PBEsol run on TaVSi2AsP (P4mm) finished: N(E) within ~0.4 eV of E_F = 0.270 states/eV per atom, mixing energy relative to TaVSi2As2 and TaVSi2P2 in the P4mm structure = 28.31 meV per atom
HSE06 run on 6H-zinc sulfide, substitutional Hg impurity at the Zn site (site 1 of 3), 4.17% Hg-doped finished: computed widest DOS gap near the Fermi level E_F = 3.023 eV, computed E_LUMO − E_HOMO = 3.023 eV; vs experiment: undoped ZnS (6H, P63mc): band gap 3.84 eV
SOGGA run on Ir2CuO6(100) slab (P4_2/mnm), d_slab = 6.7 Å (remark: doubtful: it includes the strain energy of another functional's geometry) finished: surface energy = 1.69 J/m2
r²SCAN run on CoPt4 (I4/m) finished: net magnetic moment μ = 0.71 Bohr magnetons per atom
AM05 run on Ca2Au3Ga4Al (C222), substitutional In impurity at the Ga site (site 2 of 3), 1-in-12 replacement (remark: doubtful: it includes the strain energy of another functional's geometry) finished: ΔE_sub = 0.28 eV
MS-PBEl run on ScInGaN3 (P-3m1) finished: computed widest DOS gap near the Fermi level E_F = 1.831 eV, computed E_LUMO − E_HOMO = 1.831 eV
vdW-DF-cx run on KRh2P2(101) slab (I4/mmm), d_slab = 7.4 Å (remark: doubtful: it includes the strain energy of another functional's geometry) finished: surface energy = 1.27 J/m2
HSE06 run on ordered Hf0.5Zr1.5N (Amm2), substitutional S impurity at the N site (next to 1 Hf and 5 Zr), 1-in-8 replacement finished: ΔE_sub = 1.14 eV
r²SCAN run on Ba6ZnIn3Ge4 (C2) finished: density = 5.335 g/cm3, mean distance to the closest neighbouring atom = 3.042 Å, cell parameter a = 6.822 Å, lattice parameter b = 20.56 Å, lattice constant c = 6.821 Å, lattice parameter β (conventional cell) = 97.26 degrees
GW (G₀W₀@r2SCAN) run on In3AlP3Sb (Pm) finished: computed widest DOS gap near the Fermi level E_F = 0.496 eV, computed E_LUMO − E_HOMO = 0.496 eV
r²SCAN run on Al3GaGe2O10 (Pnn2) finished: V/N = 11.6 Å3/atom
r²SCAN run on La2OS2 (Ibam), substitutional Cl impurity at the O site, 1-in-6 replacement finished: cell parameter a = 6.755 Å, lattice parameter b = 11.54 Å, lattice constant c = 5.978 Å, ⟨d⟩ from the doped site to its 4 NNs = 2.758 Å, relative variation of the volume per atom = 3.067 %
HSE06 run on EuCrO3, thin (001)-oriented layer, approx. thickness 8 Å, S instead of the outermost O finished: ionisation energy = 6.55 eV
HSE06+D3(BJ) run on MgBi2Te4 (R-3m), neutral Te-on-Bi antisite defect, relative to the pure elements, supercell of 28 atoms (remark: doubtful: it includes the strain energy of another functional's geometry) finished: E_f = 1.70 eV
HSE06 run on Mo4CoGaS8 (F-43m) (remark: doubtful: the cell's symmetry or starting geometry may have kept it from a lower structure) finished: computed E_g = 0.00 eV
rVV10 run on manganese tetrachloride (MnCl4) (C2/c), neutral Cl self-interstitial, 30-atom cell, Mn-rich growth conditions finished: E_f = 2.32 eV